| Crystal | Symmetry | System | Theory | Remark | Result |
|---|---|---|---|---|---|
| orthorhombic Hf₃NbCN₂ (010) | Imm2 | film 6.8 angstroms in thickness | PBEsol | - | density of electronic states g(E) within roughly 0.2 eV on either side of the Fermi level 0.430 states/eV per atom |
| MgPtSn | P-62m | (10-10) surface, 17.2 Å film | MS-PBEl | doubtful | density of electronic states g(E) within roughly 0.2 eV on either side of the Fermi level 0.341 states/eV per atom |
| rhombohedral CaIr₂RhAl₄ (10-10) | R-3m | film 4.9 angstroms in thickness | r2SCAN | - | density of electronic states g(E) within roughly 0.2 eV on either side of the Fermi level 0.486 states/eV per atom |
| trigonal TiNiAl₂ (11-20) | P3m1 | film 5.6 angstroms in thickness | HISS | - | density of electronic states g(E) within roughly 0.2 eV on either side of the Fermi level 0.432 states/eV per atom |
| CrB-type WB | - | - | HSE06 | - | density of electronic states g(E) within roughly 0.2 eV on either side of the Fermi level 0.320 states/eV per atom; Fermi velocity averaged over the Fermi surface 7.836 10⁵ m/s |
| FePt4Ni3 | I4/mmm | (100) surface, 7.6 Å film | PBEsol | - | density of electronic states g(E) within roughly 0.2 eV on either side of the Fermi level 1.303 states/eV per atom; spin polarisation of the electronic states near the Fermi level -35.13 %; maximum local spin moment 3.213 μ_B |
| Fe3PtNi2 | Pmma | (100) surface, 3.6 Å film | r2SCAN | - | density of electronic states g(E) within roughly 0.2 eV on either side of the Fermi level 0.843 states/eV per atom; spin polarisation of the electronic states near the Fermi level -61.88 %; maximum local spin moment 3.234 μ_B |
| orthorhombic Ba₂Sr₃Pd (100) | Immm | film 8.8 angstroms in thickness | HSE12 | - | density of electronic states g(E) within roughly 0.2 eV on either side of the Fermi level 0.624 states/eV per atom |
| Fe2Co | I4/mmm | (110) surface, 4.0 Å film | HSE06 | doubtful: the cells may be in different spin or electronic states, so their differences needn't come from the stated change | density of electronic states g(E) within roughly 0.2 eV on either side of the Fermi level 0.422 states/eV per atom; spin polarisation of the electronic states near the Fermi level -54.82 %; maximum local spin moment 3.237 μ_B |
| monoclinic TiAl₅ | C2/m | - | rev-vdW-DF2 | - | density of electronic states g(E) within roughly 0.2 eV on either side of the Fermi level 0.695 states/eV per atom |
| Ru2Co | P-3m1 | - | r2SCAN | - | density of electronic states g(E) within roughly 0.2 eV on either side of the Fermi level 1.192 states/eV per atom; Fermi velocity averaged over the Fermi surface 4.298 10⁵ m/s; spin polarisation of the electronic states near the Fermi level -23.31 %; maximum local spin moment 1.975 μ_B |
| hexagonal Sc₃CoAl₃Sn₂ (10-10) | P-62m | film 18.0 angstroms in thickness | vdW-DF3-opt1 | - | density of electronic states g(E) within roughly 0.2 eV on either side of the Fermi level 0.422 states/eV per atom |
| Ca2AgIn | - | (100) film, about 10 Å thick ({110} on the underlying cubic axes), with Sr for the outermost Ca | HSE06 | doubtful | density of electronic states g(E) within roughly 0.2 eV on either side of the Fermi level 0.567 states/eV per atom |
| RuPtNiAl3 | P4mm | (110) surface, 6.4 Å film | r2SCAN+rVV10 | doubtful | density of electronic states g(E) within roughly 0.2 eV on either side of the Fermi level 0.297 states/eV per atom |
| ZrAsS | Immm | (100) surface, 7.2 Å film | r2SCAN+SOC | - | density of electronic states g(E) within roughly 0.2 eV on either side of the Fermi level 0.242 states/eV per atom |
| CaLa2As2 | P4/mbm | (100) surface, 12.0 Å film | HSE06 | - | density of electronic states g(E) within roughly 0.2 eV on either side of the Fermi level 0.294 states/eV per atom |